Computed values

crystal	symmetry	case	functional	remark	result
NbWSi4	P21/m	(010) surface, 4.6 Å film	PET-MAD-S 1.6 (machine-learned potential)	-	surface energy 2.17 J/m2
ordered W0.5Mo0.5Si2	C2/m	-	DFT-PBE	-	bulk modulus 212 GPa
HfTiS2Se2	P2/m	arsenic dopant on a selenium site (As_Se), 12.5% As	PBE+D3(BJ)	-	density of states within about 0.4 eV of the Fermi level 0.258 states/eV per atom
(100) FeCoB2 surface	Pmn2_1	6.0 Å film	DFT-PBE	-	mean distance to the nearest neighbour 1.933 Å; distance between the film's outermost nuclei 4.413 Å; shortest distance between two atoms 1.775 Å
O3-NaCoO2	R-3m	-	DFT-PBE	-	calculated widest gap near the Fermi level 0.896 eV; calculated gap between filled and empty levels 0.896 eV
Na2LiSbO4	P-6m2	zinc dopant on a lithium site (Zn_Li), under -1% of biaxial strain in the (0001) plane (on the ordered crystal's own axes), 1 in 4	DFT-PBEsol	-	lattice constant a 3.566 Å; lattice constant c 9.515 Å; mean distance from the doped site to its 3 nearest neighbours 1.970 Å; change in volume per atom 2.148 %
MnFe2Ni2	I4mm	cobalt dopant on an iron site (Co_Fe) (next to 8 Fe and 4 Mn), 10% Co	DFT-PBE	doubtful	density of states within about 0.4 eV of the Fermi level 1.373 states/eV per atom
ScVSi4	F222	-	DFT-PBEsol	-	lattice constant a 4.795 Å; lattice constant b 8.231 Å; lattice constant c 8.563 Å; density 4.093 g/cm³; mean distance to the nearest neighbour 2.537 Å; shortest distance between two atoms 2.526 Å
SnSi5C6	P3m1	neutral missing silicon atom (V_Si) (site 1 of 5), 36-atom cell	DFT-HSE06	doubtful: the moment doesn't fit the electron count, so bands are partly filled on this k-mesh	calculated widest gap near the Fermi level 0.346 eV; calculated gap between filled and empty levels 0.000 eV; net spin moment of the cell 1.111 μB; largest spin moment on one atom 0.371 μB
(001) GeSiN2O surface	P2_1	14.4 Å film	DFT-PBEsol	-	mean distance to the nearest neighbour 1.699 Å; distance between the film's outermost nuclei 12.76 Å; shortest distance between two atoms 1.634 Å
(11-20) ordered W0.5Mo0.5B2 surface	R3m	9.0 Å film	DFT-PBEsol	-	mean distance to the nearest neighbour 1.900 Å; distance between the film's outermost nuclei 7.673 Å; shortest distance between two atoms 1.661 Å
(001) Mn2AlSb surface	P2_1	4.9 Å film	DFT-PBE	-	density of states within about 0.2 eV of the Fermi level 0.611 states/eV per atom; spin polarisation near the Fermi level -40.87 %; largest spin moment on one atom 3.161 μB
CsRbBrI	I4/mmm	-	revPBE	-	volume 48.4 Å³/atom
2H-AlP	-	neutral missing aluminum atom (V_Al), 48-atom cell	DFT-PBE	-	largest spin moment on one atom 0.583 μB
WSiC2	P3m1	(11-20) surface, 9.3 Å film	DFT (LDA)	-	density of states within about 0.2 eV of the Fermi level 0.353 states/eV per atom
(0001) beta-Si3N4 surface	P6_3/m	4.4 Å film	DFT-PBEsol	-	ionization potential 5.89 eV
Mg2GeSiO6	R3	-	DFT-r2SCAN	-	calculated widest gap near the Fermi level 5.125 eV; calculated gap between filled and empty levels 5.125 eV
Ba2CaMoO6	I4/m	fluorine dopant on an oxygen site (F_O) (6-fold site), 16.7% F	DFT-HSE06	-	calculated widest gap near the Fermi level 1.976 eV; calculated gap between filled and empty levels 1.321 eV; net spin moment of the cell 1 μB; largest spin moment on one atom 0.793 μB
InGa2Sb3	Cm	neutral Ga vacancy, 30-atom cell	DFT-PBE	doubtful	net spin moment of the cell 0.002 μB; largest spin moment on one atom 0.000 μB
Mg3CdZn4O8	P3m1	-	MACE-MPA-0 (machine-learned potential)	-	elastic Debye temperature 398.7 K
(111) fluorite-type BaCl2 surface	-	17.1 Å film	PBE0@PBE	-	calculated smallest direct gap 7.487 eV
ordered PbTe0.25Se0.75	Pm-3m	-	PET-MAD-S 1.6 (machine-learned potential)	-	energy of mixing from PbSe and PbTe in the Fm-3m structure 29.81 meV/atom
Ga4Te2SeS	Pm	-	PBE+D3(BJ)	-	lattice constant a 6.692 Å; lattice constant b 3.902 Å; lattice constant c 8.490 Å; density 5.060 g/cm³; mean distance to the nearest neighbour 2.474 Å; β of the conventional cell 107.3 °
ThCr2Si2-type BaRh2As2	I4/mmm	(101) surface, 11.5 Å film	DFT-PBEsol	-	work function 4.13 eV